Relaxed structures from a DFT study of the etch step H2O2(g) → H2O (near the surface, with no covalent bond to it) + O (on a further C and a further H), with the surface's C-H parted (the first reaction of H2O2 near the C-C back bond of (*C)2(*CH)CH) on diamond(100)-(2×1), with one H on each dimer atom

They can include metastable forms and reference structures, such as a clean host or a free molecule. Learned potentials proposed many of the starting structures, and made any amorphous part.

A slab (C128H32), relaxed in r2SCAN+rVV10 with the first 64 atoms held:
160
Lattice="10.0616 0 0 0 10.0616 0 0 0 20" pbc="T T F"
H 0 0.053 6
H 2.515 0.054 6
H 5.031 0.055 6
H 7.546 0.054 6
H 0 2.539 6.028
H 2.516 2.54 6.028
H 5.031 2.541 6.029
H 7.546 2.54 6.028
H 0 5.085 6
H 2.516 5.085 6
H 5.031 5.085 6.001
H 7.546 5.085 6
H 0 7.57 6.028
H 2.517 7.57 6.029
H 5.031 7.57 6.028
H 7.544 7.57 6.029
C 0 0.473 7.012
C 2.515 0.473 7.012
C 5.031 0.474 7.012
C 7.546 0.473 7.012
C 0 2.096 7.029
C 2.515 2.097 7.029
C 5.031 2.097 7.03
C 7.546 2.097 7.029
C 0 5.504 7.012
C 2.515 5.504 7.012
C 5.031 5.504 7.012
C 7.546 5.504 7.012
C 0 7.127 7.03
C 2.516 7.127 7.03
C 5.031 7.127 7.029
C 7.546 7.127 7.03
C 1.258 0.11 7.818
C 3.773 0.11 7.818
C 6.288 0.11 7.818
C 8.804 0.11 7.818
C 1.258 2.446 7.843
C 3.773 2.446 7.843
C 6.289 2.446 7.843
C 8.804 2.446 7.843
C 1.258 5.141 7.818
C 3.773 5.141 7.819
C 6.288 5.141 7.819
C 8.804 5.141 7.818
C 1.258 7.477 7.843
C 3.774 7.477 7.843
C 6.288 7.477 7.843
C 8.804 7.477 7.843
C 1.258 3.808 8.638
C 3.773 3.808 8.638
C 6.289 3.808 8.638
C 8.804 3.808 8.638
C 1.258 8.839 8.638
C 3.773 8.839 8.638
C 6.288 8.839 8.638
C 8.804 8.839 8.638
C 1.258 1.258 8.823
C 3.773 1.258 8.823
C 6.288 1.258 8.823
C 8.804 1.258 8.823
C 1.258 6.289 8.823
C 3.773 6.289 8.824
C 6.288 6.289 8.824
C 8.804 6.289 8.823
C 0 3.809 9.563
C 2.515 3.809 9.563
C 5.031 3.809 9.563
C 7.546 3.809 9.563
C 0 8.839 9.563
C 2.516 8.839 9.563
C 5.031 8.839 9.563
C 7.546 8.839 9.563
C 0 1.261 9.675
C 2.516 1.261 9.675
C 5.031 1.261 9.675
C 7.546 1.261 9.675
C 0 6.292 9.675
C 2.515 6.292 9.675
C 5.031 6.291 9.675
C 7.546 6.292 9.675
C 0 2.556 10.457
C 2.515 2.556 10.457
C 5.031 2.556 10.457
C 7.546 2.556 10.457
C 0 7.587 10.457
C 2.516 7.587 10.457
C 5.031 7.587 10.457
C 7.546 7.587 10.457
C 0 0.009 10.568
C 2.516 0.009 10.568
C 5.031 0.008 10.568
C 7.546 0.008 10.569
C 0 5.039 10.569
C 2.515 5.039 10.569
C 5.031 5.039 10.569
C 7.546 5.039 10.569
C 1.258 2.558 11.308
C 3.773 2.558 11.308
C 6.289 2.558 11.308
C 8.804 2.558 11.308
C 1.258 7.589 11.308
C 3.773 7.589 11.308
C 6.289 7.589 11.308
C 8.804 7.589 11.308
C 1.258 0.009 11.494
C 3.773 0.009 11.494
C 6.289 0.009 11.494
C 8.804 0.009 11.494
C 1.258 5.04 11.494
C 3.773 5.04 11.494
C 6.289 5.04 11.494
C 8.804 5.04 11.494
C 1.258 1.371 12.289
C 3.773 1.371 12.289
C 6.289 1.371 12.289
C 8.804 1.371 12.289
C 1.258 3.707 12.313
C 3.773 3.707 12.313
C 6.289 3.707 12.313
C 8.804 3.707 12.313
C 1.258 6.402 12.289
C 3.773 6.402 12.289
C 6.289 6.402 12.289
C 8.804 6.402 12.289
C 1.258 8.738 12.313
C 3.773 8.738 12.313
C 6.289 8.738 12.313
C 8.804 8.738 12.313
C 0 1.722 13.102
C 2.515 1.721 13.102
C 5.031 1.722 13.102
C 7.546 1.722 13.102
C 0 3.344 13.119
C 2.515 3.344 13.119
C 5.031 3.344 13.119
C 7.546 3.344 13.119
C 0 6.752 13.102
C 2.515 6.752 13.102
C 5.031 6.752 13.103
C 7.546 6.752 13.102
C 0 8.375 13.119
C 2.515 8.375 13.119
C 5.031 8.375 13.119
C 7.546 8.375 13.119
H -0.001 1.281 14.105
H 2.515 1.28 14.104
H 5.031 1.28 14.104
H 7.546 1.281 14.104
H -0.001 3.763 14.131
H 2.515 3.764 14.13
H 5.031 3.763 14.131
H 7.546 3.763 14.131
H 0 6.311 14.105
H 2.515 6.312 14.105
H 5.031 6.312 14.105
H 7.547 6.312 14.105
H -0.001 8.795 14.13
H 2.516 8.795 14.131
H 5.03 8.795 14.131
H 7.546 8.795 14.131

A slab (C128H34O2), relaxed in r2SCAN+rVV10 with the first 64 atoms held:
164
Lattice="10.0616 0 0 0 10.0616 0 0 0 25" pbc="T T F"
H 0 0.053 6.001
H 2.515 0.054 6
H 5.031 0.055 6
H 7.546 0.054 6
H 0 2.539 6.028
H 2.516 2.54 6.028
H 5.031 2.541 6.029
H 7.546 2.54 6.028
H 0 5.085 6
H 2.516 5.085 6
H 5.031 5.085 6.001
H 7.546 5.085 6
H 0 7.57 6.028
H 2.517 7.57 6.029
H 5.031 7.57 6.028
H 7.544 7.57 6.029
C 0 0.473 7.012
C 2.515 0.473 7.011
C 5.031 0.474 7.012
C 7.546 0.473 7.011
C 0 2.096 7.029
C 2.515 2.097 7.029
C 5.031 2.097 7.03
C 7.546 2.097 7.029
C 0 5.504 7.012
C 2.515 5.504 7.012
C 5.031 5.504 7.012
C 7.546 5.504 7.012
C 0 7.127 7.03
C 2.516 7.127 7.03
C 5.031 7.127 7.029
C 7.546 7.127 7.03
C 1.258 0.11 7.818
C 3.773 0.11 7.818
C 6.288 0.11 7.818
C 8.804 0.11 7.818
C 1.258 2.446 7.843
C 3.773 2.446 7.844
C 6.289 2.446 7.844
C 8.804 2.446 7.843
C 1.258 5.141 7.818
C 3.773 5.141 7.819
C 6.288 5.141 7.819
C 8.804 5.141 7.818
C 1.258 7.477 7.843
C 3.774 7.477 7.843
C 6.288 7.477 7.843
C 8.804 7.477 7.843
C 1.258 3.808 8.638
C 3.773 3.808 8.638
C 6.289 3.808 8.638
C 8.804 3.808 8.638
C 1.258 8.839 8.638
C 3.773 8.839 8.638
C 6.288 8.839 8.638
C 8.804 8.839 8.638
C 1.258 1.258 8.823
C 3.773 1.258 8.823
C 6.288 1.258 8.823
C 8.804 1.258 8.823
C 1.258 6.289 8.823
C 3.773 6.289 8.824
C 6.288 6.289 8.824
C 8.804 6.289 8.823
C 0 3.809 9.563
C 2.515 3.809 9.563
C 5.031 3.809 9.563
C 7.546 3.809 9.563
C 0 8.839 9.563
C 2.516 8.839 9.563
C 5.031 8.839 9.563
C 7.546 8.839 9.563
C 0 1.261 9.675
C 2.515 1.261 9.675
C 5.031 1.261 9.675
C 7.546 1.261 9.675
C 0 6.292 9.675
C 2.515 6.292 9.675
C 5.031 6.291 9.675
C 7.546 6.292 9.675
C 0 2.556 10.457
C 2.515 2.556 10.457
C 5.031 2.556 10.457
C 7.546 2.556 10.457
C 0 7.587 10.456
C 2.515 7.587 10.457
C 5.031 7.587 10.457
C 7.546 7.587 10.456
C 0 0.008 10.568
C 2.515 0.008 10.569
C 5.031 0.009 10.568
C 7.546 0.009 10.568
C 0 5.039 10.569
C 2.515 5.039 10.569
C 5.031 5.039 10.569
C 7.546 5.039 10.569
C 1.258 2.558 11.308
C 3.773 2.558 11.308
C 6.289 2.559 11.308
C 8.804 2.558 11.308
C 1.258 7.589 11.309
C 3.773 7.589 11.308
C 6.288 7.589 11.308
C 8.804 7.589 11.307
C 1.258 0.009 11.494
C 3.773 0.009 11.494
C 6.288 0.01 11.493
C 8.804 0.009 11.493
C 1.258 5.04 11.495
C 3.773 5.039 11.494
C 6.289 5.039 11.494
C 8.804 5.04 11.494
C 1.258 1.371 12.289
C 3.773 1.371 12.289
C 6.288 1.371 12.289
C 8.804 1.371 12.289
C 1.258 3.707 12.314
C 3.773 3.707 12.314
C 6.289 3.707 12.314
C 8.804 3.707 12.313
C 1.257 6.402 12.29
C 3.772 6.402 12.289
C 6.289 6.402 12.289
C 8.805 6.403 12.288
C 1.257 8.738 12.313
C 3.772 8.738 12.312
C 6.289 8.739 12.312
C 8.805 8.737 12.311
C 0 1.721 13.103
C 2.515 1.722 13.103
C 5.031 1.722 13.103
C 7.546 1.722 13.102
C 0 3.344 13.12
C 2.515 3.344 13.12
C 5.031 3.345 13.12
C 7.546 3.345 13.12
C 7.547 6.75 13.102
C 0 6.752 13.104
C 2.515 6.752 13.103
C 5.031 6.75 13.103
C 0 8.374 13.12
C 2.515 8.375 13.12
C 5.031 8.376 13.118
C 7.547 8.376 13.116
H 2.516 1.281 14.105
H 5.031 1.282 14.105
H 7.546 1.281 14.105
H 10.06 1.279 14.105
H -0.001 3.764 14.131
H 2.515 3.763 14.131
H 5.031 3.763 14.132
H 7.547 3.763 14.131
H 2.515 6.312 14.106
H 5.026 6.302 14.102
H 7.559 6.301 14.1
H 10.056 6.316 14.107
H 2.516 8.794 14.131
H 5.023 8.808 14.127
H 7.563 8.811 14.123
H 10.058 8.791 14.132
H 6.451 7.65 15.376
O 6.548 7.488 16.328
O 7.995 7.465 16.44
H 8.14 8.271 16.952

A slab (C128H34O2), relaxed in r2SCAN+rVV10 with the first 64 atoms held:
164
Lattice="10.0616 0 0 0 10.0616 0 0 0 25" pbc="T T F"
H 0 0.053 6.001
H 2.515 0.054 6
H 5.031 0.055 6
H 7.546 0.054 6
H 0 2.539 6.028
H 2.516 2.54 6.028
H 5.031 2.541 6.029
H 7.546 2.54 6.028
H 0 5.085 6
H 2.516 5.085 6
H 5.031 5.085 6.001
H 7.546 5.085 6
H 0 7.57 6.028
H 2.517 7.57 6.029
H 5.031 7.57 6.028
H 7.544 7.57 6.029
C 0 0.473 7.012
C 2.515 0.473 7.011
C 5.031 0.474 7.012
C 7.546 0.473 7.011
C 0 2.096 7.029
C 2.515 2.097 7.029
C 5.031 2.097 7.03
C 7.546 2.097 7.029
C 0 5.504 7.012
C 2.515 5.504 7.012
C 5.031 5.504 7.012
C 7.546 5.504 7.012
C 0 7.127 7.03
C 2.516 7.127 7.03
C 5.031 7.127 7.029
C 7.546 7.127 7.03
C 1.258 0.11 7.818
C 3.773 0.11 7.818
C 6.288 0.11 7.818
C 8.804 0.11 7.818
C 1.258 2.446 7.843
C 3.773 2.446 7.844
C 6.289 2.446 7.844
C 8.804 2.446 7.843
C 1.258 5.141 7.818
C 3.773 5.141 7.819
C 6.288 5.141 7.819
C 8.804 5.141 7.818
C 1.258 7.477 7.843
C 3.774 7.477 7.843
C 6.288 7.477 7.843
C 8.804 7.477 7.843
C 1.258 3.808 8.638
C 3.773 3.808 8.638
C 6.289 3.808 8.638
C 8.804 3.808 8.638
C 1.258 8.839 8.638
C 3.773 8.839 8.638
C 6.288 8.839 8.638
C 8.804 8.839 8.638
C 1.258 1.258 8.823
C 3.773 1.258 8.823
C 6.288 1.258 8.823
C 8.804 1.258 8.823
C 1.258 6.289 8.823
C 3.773 6.289 8.824
C 6.288 6.289 8.824
C 8.804 6.289 8.823
C 0 3.809 9.563
C 2.515 3.809 9.563
C 5.031 3.809 9.564
C 7.546 3.809 9.563
C 0 8.839 9.563
C 2.516 8.839 9.563
C 5.031 8.839 9.563
C 7.546 8.839 9.563
C 0 1.261 9.675
C 2.515 1.261 9.675
C 5.031 1.261 9.675
C 7.546 1.261 9.675
C 0 6.292 9.675
C 2.515 6.292 9.675
C 5.031 6.291 9.675
C 7.546 6.292 9.675
C 0 2.556 10.457
C 2.516 2.556 10.457
C 5.031 2.556 10.457
C 7.546 2.556 10.457
C 0 7.587 10.457
C 2.515 7.587 10.456
C 5.031 7.586 10.457
C 7.546 7.587 10.456
C 0 0.009 10.568
C 2.515 0.009 10.568
C 5.031 0.009 10.568
C 7.546 0.009 10.568
C 0 5.039 10.569
C 2.515 5.039 10.569
C 5.031 5.039 10.569
C 7.546 5.039 10.569
C 1.258 2.558 11.308
C 3.773 2.558 11.309
C 6.289 2.558 11.308
C 8.804 2.558 11.308
C 1.258 7.589 11.308
C 3.773 7.589 11.308
C 6.289 7.59 11.308
C 8.804 7.589 11.307
C 1.258 0.009 11.494
C 3.773 0.009 11.494
C 6.288 0.01 11.493
C 8.804 0.009 11.493
C 1.258 5.04 11.494
C 3.773 5.04 11.495
C 6.289 5.039 11.495
C 8.804 5.039 11.494
C 1.258 1.371 12.289
C 3.773 1.371 12.289
C 6.288 1.371 12.289
C 8.804 1.371 12.289
C 1.258 3.707 12.313
C 3.773 3.707 12.314
C 6.288 3.706 12.314
C 8.804 3.706 12.314
C 1.258 6.402 12.289
C 3.773 6.402 12.289
C 6.287 6.402 12.289
C 8.805 6.402 12.288
C 1.258 8.738 12.313
C 3.773 8.738 12.312
C 6.287 8.739 12.312
C 8.805 8.738 12.311
C 0.001 1.721 13.102
C 2.516 1.721 13.103
C 5.031 1.72 13.104
C 7.546 1.72 13.103
C 0 3.344 13.12
C 2.516 3.344 13.12
C 5.031 3.343 13.121
C 7.546 3.343 13.12
C 0 6.753 13.103
C 2.516 6.753 13.103
C 5.03 6.754 13.103
C 7.546 6.752 13.101
C -0.001 8.375 13.119
C 2.516 8.376 13.12
C 5.03 8.378 13.12
C 7.547 8.379 13.117
H 0.002 1.281 14.104
H 2.516 1.28 14.105
H 5.033 1.277 14.105
H 7.542 1.277 14.104
H 0.001 3.763 14.131
H 2.516 3.763 14.131
H 5.031 3.762 14.132
H 7.547 3.759 14.132
H 0 6.312 14.105
H 2.517 6.313 14.106
H 5.024 6.311 14.105
H 7.555 6.293 14.099
H 2.52 8.795 14.131
H 5.022 8.804 14.127
H 7.556 8.827 14.118
H 10.059 8.796 14.131
H 6.588 7.684 15.411
O 6.272 7.833 16.316
O 6.262 9.285 16.349
H 6.971 9.446 16.985

A slab (C128H34O2), relaxed in r2SCAN+rVV10 with the first 64 atoms held:
164
Lattice="10.0616 0 0 0 10.0616 0 0 0 25" pbc="T T F"
H 0 0.053 6.001
H 2.515 0.054 6
H 5.031 0.055 6
H 7.546 0.054 6
H 0 2.539 6.028
H 2.516 2.54 6.028
H 5.031 2.541 6.029
H 7.546 2.54 6.028
H 0 5.085 6
H 2.516 5.085 6
H 5.031 5.085 6.001
H 7.546 5.085 6
H 0 7.57 6.028
H 2.517 7.57 6.029
H 5.031 7.57 6.028
H 7.544 7.57 6.029
C 0 0.473 7.012
C 2.515 0.473 7.011
C 5.031 0.474 7.012
C 7.546 0.473 7.011
C 0 2.096 7.029
C 2.515 2.097 7.029
C 5.031 2.097 7.03
C 7.546 2.097 7.029
C 0 5.504 7.012
C 2.515 5.504 7.012
C 5.031 5.504 7.012
C 7.546 5.504 7.012
C 0 7.127 7.03
C 2.516 7.127 7.03
C 5.031 7.127 7.029
C 7.546 7.127 7.03
C 1.258 0.11 7.818
C 3.773 0.11 7.818
C 6.288 0.11 7.818
C 8.804 0.11 7.818
C 1.258 2.446 7.843
C 3.773 2.446 7.844
C 6.289 2.446 7.844
C 8.804 2.446 7.843
C 1.258 5.141 7.818
C 3.773 5.141 7.819
C 6.288 5.141 7.819
C 8.804 5.141 7.818
C 1.258 7.477 7.843
C 3.774 7.477 7.843
C 6.288 7.477 7.843
C 8.804 7.477 7.843
C 1.258 3.808 8.638
C 3.773 3.808 8.638
C 6.289 3.808 8.638
C 8.804 3.808 8.638
C 1.258 8.839 8.638
C 3.773 8.839 8.638
C 6.288 8.839 8.638
C 8.804 8.839 8.638
C 1.258 1.258 8.823
C 3.773 1.258 8.823
C 6.288 1.258 8.823
C 8.804 1.258 8.823
C 1.258 6.289 8.823
C 3.773 6.289 8.824
C 6.288 6.289 8.824
C 8.804 6.289 8.823
C 0 3.809 9.563
C 2.515 3.809 9.563
C 5.031 3.809 9.563
C 7.546 3.809 9.563
C 0 8.839 9.563
C 2.516 8.839 9.563
C 5.031 8.839 9.563
C 7.546 8.839 9.563
C 0 1.261 9.675
C 2.516 1.261 9.675
C 5.031 1.261 9.675
C 7.546 1.261 9.675
C 0 6.292 9.675
C 2.515 6.292 9.675
C 5.031 6.291 9.675
C 7.546 6.292 9.675
C 0 2.556 10.457
C 2.515 2.556 10.457
C 5.031 2.556 10.456
C 7.546 2.556 10.456
C 0 7.587 10.457
C 2.516 7.586 10.457
C 5.031 7.587 10.457
C 7.546 7.587 10.456
C 0 0.009 10.568
C 2.516 0.009 10.568
C 5.031 0.008 10.568
C 7.546 0.008 10.568
C 0 5.039 10.569
C 2.515 5.039 10.569
C 5.031 5.039 10.569
C 7.546 5.039 10.569
C 1.257 2.558 11.308
C 3.773 2.558 11.308
C 6.288 2.558 11.308
C 8.804 2.559 11.308
C 1.258 7.589 11.308
C 3.773 7.589 11.308
C 6.289 7.589 11.308
C 8.804 7.589 11.308
C 1.258 0.009 11.494
C 3.773 0.009 11.494
C 6.289 0.009 11.494
C 8.804 0.009 11.494
C 1.258 5.04 11.494
C 3.773 5.04 11.494
C 6.289 5.04 11.494
C 8.804 5.04 11.494
C 1.257 1.371 12.289
C 3.773 1.371 12.289
C 6.289 1.371 12.288
C 8.804 1.371 12.289
C 1.257 3.707 12.314
C 3.773 3.707 12.313
C 6.289 3.707 12.313
C 8.803 3.707 12.313
C 1.257 6.402 12.289
C 3.774 6.402 12.29
C 6.29 6.402 12.289
C 8.804 6.402 12.289
C 1.258 8.738 12.313
C 3.774 8.738 12.313
C 6.289 8.738 12.313
C 8.804 8.738 12.312
C -0.001 1.722 13.102
C 2.515 1.721 13.102
C 5.031 1.721 13.101
C 7.546 1.722 13.102
C 2.515 3.344 13.119
C 5.031 3.344 13.119
C 7.546 3.345 13.12
C 10.06 3.345 13.12
C -0.001 6.752 13.102
C 2.515 6.752 13.102
C 5.032 6.752 13.103
C 7.547 6.751 13.104
C 0 8.376 13.118
C 2.516 8.375 13.119
C 5.031 8.374 13.119
C 7.546 8.374 13.119
H 2.515 1.279 14.104
H 5.03 1.275 14.101
H 7.548 1.279 14.103
H 10.06 1.281 14.105
H 2.515 3.764 14.131
H 5.034 3.767 14.13
H 7.549 3.768 14.128
H 10.054 3.765 14.131
H 2.515 6.311 14.105
H 5.038 6.311 14.105
H 7.545 6.308 14.103
H 10.057 6.308 14.104
H 0 8.8 14.128
H 2.516 8.795 14.13
H 5.032 8.794 14.131
H 7.545 8.794 14.13
O 8.218 4.814 16.368
O 6.893 5.41 16.39
H 6.393 4.697 16.809
H 8.682 5.41 16.97
